Computed values

[BEEF-vdW] La3Pt2Cu4 (C2/m), (1 1 0) surface, 7.9 Å thick layer: surface energy σ = 1.11 J/m²
[r2SCAN meta-GGA] HfTi3In2Al2 (I4mm): bulk modulus B_0 = 112 GPa